Simulation summary

[optB88-vdW//r2SCAN+rVV10] bare (110) face of tungsten, bis(tert-butylimido)bis(dimethylamido)molybdenum adsorbed on a full inhibitor layer of butanethiol (bound by BuSH → C4H9S* + ½ H2; 6.1 per nm²), surface cell area 1.48 nm² (remark: not checked against measurements): energy of molecular adsorption, with negative values meaning bound = -0.82 eV
[transition-state theory on r2SCAN+rVV10] Mo(110) + (2×1)-O(3-fold hollow) at θ = 1/2, reaction Ru(EtCp)2 → C14H17Ru* + H* (by C-H scission, on the surface's metal atoms; Ru(EtCp)2 = bis(ethylcyclopentadienyl)ruthenium), 1.12 nm² supercell, gas pressure 10 Pa (remark: this method missed its lab check on sticking probabilities): Arrhenius activation energy of the reaction from the adsorbed state at 250 °C = 0.58 eV, log₁₀ of the Arrhenius prefactor for the surface reaction starting from the adsorbed state, in s⁻¹, at 250 °C = 12.6, log10 k_fwd (k_fwd in s⁻¹, adsorbed reactant) at 250 °C = 7.1, log10 of the rate constant of the reverse reaction in s⁻¹ at 250 °C = 4.9, lg of the reactive collision probability at the surface at 250 °C = -0.4
[transition-state theory on ωB97M-V//r2SCAN+rVV10] amorphous Si3N4 with 4.3 NH2 and 4.3 NH per nm², reaction [C2H4S2]H* + Hf(NMe2)4 → [C2H4S2]Hf(NMe2)3* + HNMe2 (Hf(NMe2)4 = tetrakis(dimethylamido)hafnium) at a full inhibitor layer of 1,2-ethanedithiol (bound by ethanedithiol + NH2* → C2H5S2* + NH3; 3.4 per nm²), less one molecule per cell,, 1.16 nm² cell, gas at 10 Pa (remark: not checked against measurements; its edge-sharing tetrahedra may be unusually reactive; one patch of a glass that a learned potential made; the reference layer relaxed to a lower form; the slab has a lower form; with estimated vibrations): Arrhenius activation energy of the reaction from the adsorbed state at 250 °C = 0.38 eV, log10 k_fwd (k_fwd in s⁻¹, adsorbed reactant) at 250 °C = 9.4, log10 of the rate constant of the reverse reaction in s⁻¹ at 250 °C = 6.2, lg of the reactive collision probability at the surface at 250 °C = -1.2
[rev-vdW-DF2//r2SCAN+rVV10] pristine TiN(100), reaction SiMe2(nOct)(NMe2) → C12H28NSi* + H* (by C-H scission, with the H going to the surface's N; SiMe2(nOct)(NMe2) = (dimethylamino)dimethyl(octyl)silane), surface cell area 1.78 nm² (remark: not checked against measurements): reaction energy from the separated reactants to the adsorbed products = -0.42 eV
[r2SCAN+rVV10] bare (111) face of copper, (cyclopentadienyl)trimethoxohafnium adsorbed on a full inhibitor layer of acetylacetone (enol) (bound by Hacac → C5H7O2* + ½ H2; 2.7 per nm²), less one molecule per cell,, surface cell area 1.48 nm² (remark: not checked against measurements; the inhibitors move aside, over an unknown barrier): energy of molecular adsorption, with negative values meaning bound = -0.93 eV
[transition-state theory on rev-vdW-DF2//r2SCAN+rVV10] amorphous WO3 with 4.1 OH per nm² (a model of tungsten's native oxide), carrying the product of O-H* + Mo(cht)(CO)3 → O-Mo(CO)3(cht·H)*, reaction Mo(CO)3(cht·H)* + H2 → MoH(CO)3(cht·H)* + H* (with that H on an atom that held the fragment), 1.46 nm² supercell, gas pressure 10 Pa (remark: not checked against measurements; a by-product's leaving isn't counted; a lower path may exist; a product has no bond to the surface, and might desorb; an unconfirmed saddle; one patch of a glass that a learned potential made; other bonds change too; the precursor's own reaction is doubtful; the product can fall back, so it assumes a further step that takes 1 s; with estimated vibrations): common logarithm of the net per-site reaction rate in s⁻¹ at 150 °C, competition from other reactions ignored = -13.1, common logarithm of the net per-site reaction rate in s⁻¹ at 250 °C, competition from other reactions ignored = -12.8, common logarithm of the net per-site reaction rate in s⁻¹ at 350 °C, competition from other reactions ignored = -12.6, common logarithm of the net per-site reaction rate in s⁻¹ at 450 °C, competition from other reactions ignored = -12.5
[r2SCAN+rVV10] model native oxide of Cu: Cu2O(100), bridging OH coverage 5.6 per nm², reaction O-H* + MoO2(acac)2 → O-MoO2(acac)* + Hacac (MoO2(acac)2 = bis(acetylacetonato)dioxomolybdenum), surface cell area 1.43 nm² (remark: not checked against measurements; a structure isn't fully relaxed): reaction energy from the separated reactants to the adsorbed products = -1.34 eV, byproduct desorption energy, E_des = 0.52 eV
[r2SCAN+rVV10] amorphous HfO2 with 6.7 OH per 100 Å² of surface, (cyclopentadienyl)tris(dimethylamido)hafnium adsorbed on a full inhibitor layer of 1-octanethiol (bound by OctSH + OH* → C8H17S* + H2O; 4.2 per nm²), less one molecule per cell,, surface cell area 1.19 nm² (remark: not checked against measurements; one patch of a glass that a learned potential made): energy of molecular adsorption, with negative values meaning bound = -0.90 eV
[HSE06-D3(BJ)//r2SCAN+rVV10] Si(110), with one H on each top Si atom, reaction Si-H* + Ru(dmbd)(CO)3 → Si-Ru(CO)3(dmbd·H)* (Ru(dmbd)(CO)3 = tricarbonyl(2,3-dimethylbutadiene)ruthenium), 1.25 nm² cell (remark: not checked against measurements): reaction energy from the separated reactants to the adsorbed products = 0.19 eV
[ωB97M-V//r2SCAN+rVV10] methylated amorphous SiO2 (a model of SiOCH), with 2.8 Si-CH3 and 1.4 OH per nm², reaction O-H* + Ir(MeCp)(chd) → O-Ir(chd)* + MeCpH (Ir(MeCp)(chd) = (1,3-cyclohexadiene)(methylcyclopentadienyl)iridium) at a full inhibitor layer of (dimethylamino)trimethylsilane (bound by SiMe3(NMe2) + H* → SiC3H9* + C2H7N; 0.7 per nm²), 1.45 nm² cell (remark: not checked against measurements; one patch of a glass that a learned potential made; the slab may have a lower form): TS energy relative to separated reactants = 1.43 eV, activation energy Ea referenced to the adsorbed state = 2.19 eV, shift of the transition-state energy by the inhibitor, inhibited less uninhibited surface, each at its best site = 0.41 eV, reaction energy from the separated reactants to the adsorbed products = 0.64 eV, reaction energy to the fully separated products, referenced to the separated reactants = 1.85 eV
[optB88-vdW//r2SCAN+rVV10] bare cubic TaN(100), distorted, reaction Hf(NMe2)4 → C8H23HfN4* + H* (by C-H scission, on the surface's metal atoms; Hf(NMe2)4 = tetrakis(dimethylamido)hafnium), surface cell area 1.54 nm² (remark: r2SCAN+rVV10 missed its lab check on barriers; a structure isn't fully relaxed; its electronic state is in doubt; the ideal slab's distortion is peculiar to this cell): TS energy relative to separated reactants = -2.96 eV
[rev-vdW-DF2//r2SCAN+rVV10] amorphous MoO3 with 4.1 OH per nm² (a model of molybdenum's native oxide), carrying the product of O-H* + Mo(NMe2)4 → O-Mo(NMe2)3* + HNMe2, reaction Mo(NMe2)3* + H2 → MoH(NMe2)2* + HNMe2, surface cell area 1.46 nm² (remark: not checked against measurements; a structure isn't fully relaxed; its electronic state is in doubt; one patch of a glass that a learned potential made; the precursor's own reaction is doubtful): reaction energy to the fully separated products, referenced to the separated reactants = 0.51 eV, byproduct desorption energy, E_des = 0.61 eV
[RPBE//r2SCAN+rVV10] bare (0001) face of ruthenium, reaction C5H9O2* + H2O → tBuCOOH + OH* at a full inhibitor layer of pivalic acid (bound by tBuCOOH → C5H9O2* + ½ H2; 3.8 per nm²), surface cell area 1.57 nm² (remark: r2SCAN+rVV10 missed its lab check on layers' densities and losses): activation energy Ea referenced to the adsorbed state = 0.72 eV, TS energy relative to separated reactants = 0.52 eV, reaction energy from the separated reactants to the adsorbed products = 0.47 eV, reaction energy to the fully separated products, referenced to the separated reactants = -1.03 eV, ΔE, separated reactants → separated products, annealed surface = -1.22 eV, byproduct desorption energy, E_des = -1.50 eV
[transition-state theory on rev-vdW-DF2//r2SCAN+rVV10] amorphous TiO2 surface with 4.1 OH per nm², after Mo(cht)(CO)3 adsorption via H transfer from O-H* to cht, giving O-Mo(CO)3(cht·H)*, reaction Mo(CO)3(cht·H)* + H2 → MoH(CO)3* + cht·H2, 1.46 nm² supercell, gas pressure 10 Pa (remark: not checked against measurements; one patch of a glass that a learned potential made; with estimated vibrations): common logarithm of the net per-site reaction rate in s⁻¹ at 150 °C, competition from other reactions ignored = -10.1, common logarithm of the net per-site reaction rate in s⁻¹ at 250 °C, competition from other reactions ignored = -7.7, common logarithm of the net per-site reaction rate in s⁻¹ at 350 °C, competition from other reactions ignored = -6.0, common logarithm of the net per-site reaction rate in s⁻¹ at 450 °C, competition from other reactions ignored = -4.8
[RPBE//r2SCAN+rVV10] bare TiC(100), RuO4 adsorbed, 1.21 nm² cell (remark: not checked against measurements; a structure isn't fully relaxed): energy of molecular adsorption, with negative values meaning bound = -2.08 eV
[transition-state theory on rev-vdW-DF2//r2SCAN+rVV10] hydroxylated hexagonal La2O3(0001), with 10.0 OH per nm², reaction HfCl4 → HfCl3* + Cl* at a full inhibitor layer of butanethiol (bound by BuSH + OH* → C4H9S* + H2O; 5.8 per nm²), less one molecule per cell,, 1.20 nm² cell, gas at 10 Pa (remark: not checked against measurements; from a constrained structure, not a true saddle; other bonds change too; the inhibitors move aside, over an unknown barrier; the product can fall back, so it assumes a further step that takes 1 s; the slab has a lower form; the surface has many forms, and lower ones may exist; the top may be a constrained point on the way into the layer; with estimated vibrations): common logarithm of the net per-site reaction rate in s⁻¹ at 150 °C, competition from other reactions ignored = -5.2, common logarithm of the net per-site reaction rate in s⁻¹ at 250 °C, competition from other reactions ignored = -4.8, common logarithm of the net per-site reaction rate in s⁻¹ at 350 °C, competition from other reactions ignored = -5.3
[transition-state theory on rev-vdW-DF2//r2SCAN+rVV10] pristine RuO2(110), reaction Hf(NMe2)4 → C8H23HfN4* + H* (by C-H scission; Hf(NMe2)4 = tetrakis(dimethylamido)hafnium), 1.18 nm² supercell, gas pressure 10 Pa (remark: this method missed its lab check on sticking probabilities; its electronic state is in doubt; r2SCAN+rVV10's magnetism here may be an artefact; the product can fall back, so it assumes a further step that takes 1 s; with estimated vibrations): common logarithm of the net per-site reaction rate in s⁻¹ at 150 °C, competition from other reactions ignored = 2.9, common logarithm of the net per-site reaction rate in s⁻¹ at 250 °C, competition from other reactions ignored = 2.3, common logarithm of the net per-site reaction rate in s⁻¹ at 350 °C, competition from other reactions ignored = 1.9, common logarithm of the net per-site reaction rate in s⁻¹ at 450 °C, competition from other reactions ignored = 1.6
[r2SCAN+rVV10] bare CoSi2(111), ending in a Si-Co-Si trilayer, reaction RuO4 → RuO3* + O* (with further changes of bonds), 1.10 nm² cell (remark: a structure isn't fully relaxed; other bonds change too): Ru–O separation at the saddle point for the bond that breaks = 2.84 Å, minimum possible magnitude of the transition state's imaginary frequency = 93 cm^-1, zero-point energy of the transition state less that of the separated reactants = 0.04 eV
[optB88-vdW//r2SCAN+rVV10] amorphous Al2O3 with 7.2 OH per 100 Å² of surface, reaction O-[C5H10F3Si]* + MoCl5 → O-MoCl4* + [C5H10F3Si]Cl at a full inhibitor layer of (dimethylamino)dimethyl(3,3,3-trifluoropropyl)silane (bound by SiMe2(C2H4CF3)(NMe2) + H* → SiC5H10F3* + C2H7N; 1.8 per nm²), surface cell area 1.11 nm² (remark: not checked against measurements; a higher saddle may lie on the way; an unconfirmed saddle; one patch of a glass that a learned potential made; other bonds change too; the slab has a lower form): TS energy relative to separated reactants = 0.20 eV, activation energy Ea referenced to the adsorbed state = 1.06 eV